Simulation summary

We ran r2SCAN+rVV10 on one N atom on suspended single-layer hexagonal BN containing a one-ring (six-atom) vacancy with 6 edge atoms each passivated by a single H (remark: not checked against measurements; roughly relaxed, and needn't be a minimum or a saddle) and found that its energy with respect to the isolated atom, constrained at the neck of the widest channel is 0.70 eV.

When Hf/1H-MoSe2 free-standing monolayer with a four-Se vacancy cluster made of two adjacent empty columns (one Hf atom) is calculated with rev-vdW-DF2 on r2SCAN+rVV10 geometries (remark: the same calculation in r2SCAN+rVV10 missed its lab check), the ΔETS for atom permeation, referenced to the gas-phase atom is -5.66 eV and the ΔETS for passing through the sheet (ref. adatom on pristine sheet) is -3.56 eV.

We ran rev-vdW-DF2 on r2SCAN+rVV10 geometries on a defect-free freestanding 1H-WSe2 monolayer with one Cl atom on it (remark: r2SCAN+rVV10 missed the one such barrier measured; bonds of the sheet break open; new bonds form within the sheet; partly strain, at r2SCAN+rVV10's lattice constant) and found that its energy at the permeation saddle point (free-atom limit taken as zero) is 5.31 eV and its saddle-point energy for passage through the sheet, referenced to ½ Cl2 is 6.73 eV.

When one Cs atom on free-standing monolayer 1T-ZrS2 with one S vacancy in the upper face is calculated with rev-vdW-DF2 on r2SCAN+rVV10 geometries (remark: the same calculation in r2SCAN+rVV10 missed its lab check), the ΔETS for atom permeation, referenced to the gas-phase atom is 2.20 eV and the ΔETS for passing through the sheet (ref. adatom on pristine sheet) is 5.22 eV.

We ran rev-vdW-DF2 on r2SCAN+rVV10 geometries on Zr single atom + V_S(top) in free-standing GaS monolayer (remark: the same calculation in r2SCAN+rVV10 missed its lab check; may not be converged) and found that its ΔETS for atom permeation, referenced to the gas-phase atom is -3.99 eV and its ΔETS for passing through the sheet (ref. adatom on pristine sheet) is -0.39 eV.